ZnRuSbO6 (P42nm) / r2SCAN / zinc 3d occupation number per atom 9.9 / Zn 3d-band center vs. VBM (occupied states) -4.40 eV / ruthenium 4d occupation number per atom 5.5 / Ru 4d-band center vs. VBM (occupied states) -4.13 eV / antimony 5s occupation number per atom 0.7 / Sb 5s-band center vs. VBM (occupied states) -8.65 eV
ZrNi5Si (P4/mmm) / r2SCAN / zirconium 4d occupation number per atom 3.2 / zirconium 4d band centre (filled states only, Fermi level at zero) -3.40 eV / nickel 3d occupation number per atom 8.9 / nickel 3d band centre (filled states only, Fermi level at zero) -2.49 eV / silicon 3p occupation number per atom 3.2 / silicon 3p band centre (filled states only, Fermi level at zero) -4.71 eV
HgCsPO₄ (Pnma) / r2SCAN / oxygen 2p occupation number per atom 5.1 / O 2p-band center vs. VBM (occupied states) -2.58 eV
Sn₃PdRh₄La₂ (P-4m2) / r2SCAN / lanthanum 5d occupation number per atom 2.0 / lanthanum 5d band centre (filled states only, Fermi level at zero) -2.54 eV / lanthanum 4f occupation number per atom 0.2 / lanthanum 4f band centre (filled states only, Fermi level at zero) -1.77 eV / rhodium 4d occupation number per atom 8.4 / rhodium 4d band centre (filled states only, Fermi level at zero) -2.23 eV
C₈H₅CuN₇O₂ (P-1) / r2SCAN+rVV10 / nitrogen 2p occupation number per atom 3.0 / N 2p-band center vs. VBM (occupied states) -5.01 eV / hydrogen 1s occupation number per atom 0.7 / H 1s-band center vs. VBM (occupied states) -6.65 eV
TaURbO₆ (Imma) / r2SCAN / tantalum 5d occupation number per atom 2.3 / Ta 5d-band center vs. VBM (occupied states) -3.61 eV / oxygen 2p occupation number per atom 4.7 / O 2p-band center vs. VBM (occupied states) -2.19 eV
PbCoSe₂O₈ (C2/m) / r2SCAN+U / lead 6s occupation number per atom 1.9 / Pb 6s-band center vs. VBM (occupied states) -5.52 eV / lead 6p occupation number per atom 0.8 / Pb 6p-band center vs. VBM (occupied states) -3.96 eV / cobalt 3d occupation number per atom 7.2 / Co 3d-band center vs. VBM (occupied states) -2.24 eV
MnBaSb₂ (I4/mmm) / r2SCAN+rVV10 / antimony 5p occupation number per atom 4.2 / antimony 5p band centre (filled states only, Fermi level at zero) -2.35 eV
InCuCa₄ (C2/c) / r2SCAN / copper 3d occupation number per atom 9.9 / copper 3d band centre (filled states only, Fermi level at zero) -2.92 eV / indium 5s occupation number per atom 1.7 / indium 5s band centre (filled states only, Fermi level at zero) -5.21 eV / indium 5p occupation number per atom 3.7 / indium 5p band centre (filled states only, Fermi level at zero) -1.17 eV
NiSbO₂ (R-3m) / r2SCAN+U / oxygen 2p occupation number per atom 5.1 / oxygen 2p band centre (filled states only, Fermi level at zero) -3.78 eV
Ir₂Sc₇Te₂ (Imm2) / r2SCAN / scandium 3d occupation number per atom 1.8 / scandium 3d band centre (filled states only, Fermi level at zero) -1.94 eV / iridium 5d occupation number per atom 8.1 / iridium 5d band centre (filled states only, Fermi level at zero) -2.90 eV / tellurium 5s occupation number per atom 1.7 / tellurium 5s band centre (filled states only, Fermi level at zero) -12.50 eV
In2Sn2S5 (C2/m) / r2SCAN+rVV10 / indium 5s occupation number per atom 0.9 / In 5s-band center vs. VBM (occupied states) -7.58 eV / indium 5p occupation number per atom 1.5 / tin 5s occupation number per atom 1.7 / Sn 5s-band center vs. VBM (occupied states) -6.13 eV / tin 5p occupation number per atom 1.8
Sn₄IrNi₂ (C2/m) / r2SCAN / nickel 3d occupation number per atom 8.9 / nickel 3d band centre (filled states only, Fermi level at zero) -1.91 eV / iridium 5d occupation number per atom 8.2 / iridium 5d band centre (filled states only, Fermi level at zero) -2.71 eV / tin 5s occupation number per atom 1.5 / tin 5s band centre (filled states only, Fermi level at zero) -7.54 eV
Cr₂GaBiS₆ (P2₁/m) / r2SCAN / bismuth 6s occupation number per atom 1.9 / Bi 6s-band center vs. VBM (occupied states) -10.36 eV / bismuth 6p occupation number per atom 2.2 / gallium 4s occupation number per atom 1.0 / Ga 4s-band center vs. VBM (occupied states) -7.80 eV / gallium 4p occupation number per atom 1.7
PuMnCeO₆ (P4₂nm) / r2SCAN+U / cerium 5d occupation number per atom 1.4 / Ce 5d-band center vs. VBM (occupied states) -3.80 eV / cerium 4f occupation number per atom 0.9 / Ce 4f-band center vs. VBM (occupied states) -2.18 eV / manganese 3d occupation number per atom 4.9 / Mn 3d-band center vs. VBM (occupied states) -3.91 eV
MnMgTe₂ (P-4m2) / r2SCAN+rVV10 / manganese 3d occupation number per atom 5.4 / Mn 3d-band center vs. VBM (occupied states) -2.55 eV / tellurium 5s occupation number per atom 1.8 / Te 5s-band center vs. VBM (occupied states) -10.20 eV / tellurium 5p occupation number per atom 5.2 / Te 5p-band center vs. VBM (occupied states) -1.73 eV
MgZrZn6 (Amm2) / r2SCAN / zirconium 4d occupation number per atom 4.1 / zirconium 4d band centre (filled states only, Fermi level at zero) -1.87 eV / zinc 3d occupation number per atom 10 / zinc 3d band centre (filled states only, Fermi level at zero) -7.60 eV
Nb₂TiUO₁₀ (Fddd) / r2SCAN / uranium 6d occupation number per atom 1.6 / U 6d-band center vs. VBM (occupied states) -3.07 eV / uranium 5f occupation number per atom 2.6 / U 5f-band center vs. VBM (occupied states) -1.71 eV / titanium 3d occupation number per atom 1.9 / Ti 3d-band center vs. VBM (occupied states) -3.11 eV
Ca4In2N (I41/amd) / r2SCAN / indium 5s occupation number per atom 1.5 / indium 5s band centre (filled states only, Fermi level at zero) -5.18 eV / indium 5p occupation number per atom 3.0 / indium 5p band centre (filled states only, Fermi level at zero) -1.28 eV / nitrogen 2p occupation number per atom 4.9 / nitrogen 2p band centre (filled states only, Fermi level at zero) -2.22 eV
AlMg₇ (I4/mmm) / r2SCAN / aluminum 3p occupation number per atom 3.6 / aluminum 3p band centre (filled states only, Fermi level at zero) -2.45 eV
La₃PoI₇ (P3m1) / r2SCAN+rVV10 / lanthanum 5d occupation number per atom 1.8 / lanthanum 4f occupation number per atom 0.2 / La 4f-band center vs. VBM (occupied states) -0.93 eV / polonium 6p occupation number per atom 4.5 / Po 6p-band center vs. VBM (occupied states) -0.34 eV / iodine 5p occupation number per atom 5.3
Fe₂LaBr₈ (Cm) / r2SCAN+U+rVV10 / lanthanum 5d occupation number per atom 1.6 / lanthanum 4f occupation number per atom 0.2 / La 4f-band center vs. VBM (occupied states) -1.71 eV / iron 3d occupation number per atom 6.1 / Fe 3d-band center vs. VBM (occupied states) -4.84 eV / bromine 4p occupation number per atom 5.4
Ni₃Ba₂Ge₂ (Pmma) / r2SCAN / barium 5p occupation number per atom 5.9 / barium 5p band centre (filled states only, Fermi level at zero) -13.99 eV / nickel 3d occupation number per atom 8.9 / nickel 3d band centre (filled states only, Fermi level at zero) -1.79 eV / germanium 4s occupation number per atom 1.6 / germanium 4s band centre (filled states only, Fermi level at zero) -8.85 eV
SnGaAu₂Ba (P4/nmm) / r2SCAN / barium 5p occupation number per atom 6.0 / barium 5p band centre (filled states only, Fermi level at zero) -13.74 eV / gold 5d occupation number per atom 9.6 / gold 5d band centre (filled states only, Fermi level at zero) -4.92 eV / gallium 4s occupation number per atom 1.5 / gallium 4s band centre (filled states only, Fermi level at zero) -6.39 eV
Au3In2Sn2 (C2/m) / r2SCAN / tin 5s occupation number per atom 1.6 / tin 5s band centre (filled states only, Fermi level at zero) -7.05 eV / tin 5p occupation number per atom 2.5 / tin 5p band centre (filled states only, Fermi level at zero) -3.17 eV
Bi4Ru2O11 (P-1) / r2SCAN / bismuth 6s occupation number per atom 1.7 / Bi 6s-band center vs. VBM (occupied states) -8.81 eV / bismuth 6p occupation number per atom 1.3 / Bi 6p-band center vs. VBM (occupied states) -4.34 eV / ruthenium 4d occupation number per atom 5.6 / Ru 4d-band center vs. VBM (occupied states) -4.27 eV
Zn₁₁AgLa (C2/m) / r2SCAN / zinc 3d occupation number per atom 10 / zinc 3d band centre (filled states only, Fermi level at zero) -7.61 eV
ScCaP (I4/mmm) / r2SCAN / scandium 3d occupation number per atom 2.0 / scandium 3d band centre (filled states only, Fermi level at zero) -1.81 eV / phosphorus 3p occupation number per atom 4.6 / phosphorus 3p band centre (filled states only, Fermi level at zero) -3.54 eV
La3Mg4Cu4 (Immm) / r2SCAN / lanthanum 5d occupation number per atom 2.7 / lanthanum 5d band centre (filled states only, Fermi level at zero) -1.80 eV / lanthanum 4f occupation number per atom 0.2 / lanthanum 4f band centre (filled states only, Fermi level at zero) -1.35 eV / copper 3d occupation number per atom 9.7 / copper 3d band centre (filled states only, Fermi level at zero) -3.17 eV
Bi₂GaSc₆ (P-62m) / r2SCAN / bismuth 6s occupation number per atom 1.6 / bismuth 6s band centre (filled states only, Fermi level at zero) -11.78 eV / bismuth 6p occupation number per atom 4.0 / bismuth 6p band centre (filled states only, Fermi level at zero) -3.38 eV
HPOF₂ (Pbca) / r2SCAN+rVV10 / fluorine 2p occupation number per atom 5.5 / F 2p-band center vs. VBM (occupied states) -4.53 eV
Au₂NiMg (P4/mmm) / r2SCAN / nickel 3d occupation number per atom 9.0 / nickel 3d band centre (filled states only, Fermi level at zero) -1.09 eV / gold 5d occupation number per atom 9.8 / gold 5d band centre (filled states only, Fermi level at zero) -5.03 eV